Simulation summary

Compound, Symmetry, Case, Functional, Remark, Surface formation energy [J/m^2]
Ni4ScSb3O12, P1, (1-12) surface, r2SCAN+U+rVV10, -, 1.35
Zn3As2O6, Pbam, (110) surface, r2SCAN, perhaps lowered by a distortion, 0.58
La3Ni4P4O2, I4/mmm, "(107) surface, no spin", PBEsol, perhaps lowered by a distortion, 1.17
BaLiTe3Y, "Cmcm, no. 63", (001) surface plane, r2SCAN+rVV10, -, 0.57
pyrochlore Lu2Mn2O7, -, (211) surface plane, r2SCAN, -, 1.98
ZrVAl, I4/mmm, (001) surface, r2SCAN, -, 1.67
TiPtSi, Pnma, (112) surface, r2SCAN+rVV10, -, 2.29
Hg5S4Se, "P3m1, no. 156", (11-21) surface plane, r2SCAN+rVV10, -, 0.33